La2O3 (R-3c) by PBEsol → ΔE (vs. P-3m1 phase) 53.98 meV atom⁻¹
Hf2N2Se (Immm) by LDA (remark: doubtful: it includes the strain energy of another functional's geometry) → ΔE (vs. P-3m1 phase) 64.78 meV atom⁻¹